AlCdSSb (space group R3m)
functional: r²SCAN's bands fitted to HSE06's (with spin-orbit coupling)
Eg of the adopted band structure in HSE06 with spin-orbit interaction: 0.88 eV

NiIrB (nickel iridium boride) (space group P21/m), start: r²SCAN
functional: G₀W₀@r²SCAN
excited-electron lifetime at 2 eV from one-shot GW: 5.9 fs
electron inelastic mean free path λ at 2 eV in the G0W0 approximation: 3.8 nm
G0W0 quasiparticle lifetime of holes 2 eV below the Fermi level: 2.8 fs
inelastic mean free path (IMFP) of 2 eV holes from G₀W₀: 0.6 nm
electron inelastic mean free path λ at 5 eV in the G0W0 approximation: 1.2 nm

cubic perovskite BaMoO3
functional: Meep, on r²SCAN
dense-line contrast of the mask: 100 %
two-pitch best-focus delta of the mask: 15.8 nm

CuZn2InSe4 (space group I-42m), (101) surface
functional: r2SCAN
surface energy σ: 0.49 J/m2

Mn6FeCo5 (space group Immm), (112) surface
functional: r2SCAN
surface energy σ: 2.56 J/m2

berthierite (FeS4Sb2) (space group Pnma)
functional: r2SCAN
lowest optical phonon frequency at Γ: 40 cm⁻¹

Mg4Te3Se (space group Pmm2), temperature: 300
functional: r²SCAN+rVV10
κph ∥ c (300 K, BTE, r2SCAN): 9.51 W/m·K

ScTiN2 (scandium titanium nitride) (space group R-3m)
functional: linear response in r²SCAN
EPC constant λ: 0.45

SmRuGe (samarium ruthenium germanide) (space group P4/nmm)
functional: linear response in r²SCAN
EPC constant λ: 0.47

Ga2GeSe (space group I-42d)
functional: DD-RSH-CAM with spin-orbit coupling
computed energy gap: 1.22 eV

SbSe2 (space group C2/m)
functional: MPB, on r²SCAN+rVV10 with the gap of HSE06
remark: the shortest wavelength that was tried
lower wavelength bound of a waveguide's anomalous-dispersion regime: 1160 nm

BiScSe3 (bismuth scandium selenide) (space group Pnma), gap: HSE06, wavelength: 589, thickness: 500
functional: r²SCAN+rVV10 with independent particles and HSE06's gap
polarization-dependent absorption edge shift: 0.16 eV
optical absorption coefficient α at 589 nm: 1.38 per μm
theoretical maximum solar cell efficiency for a film 500 nm thick: 17.8 %
high-frequency dielectric constant ε∞ in the independent-particle approximation: 9.94